Q: What does r2SCAN give for Ti on Hf's site next to interstitial H in HfO2 (Pca21) (charge -2, C1 symmetry)?
A: The average distance between the defect H atom and 2 neighboring Hf atoms is 1.950 Å and the net integrated spin magnetization is 1 μB.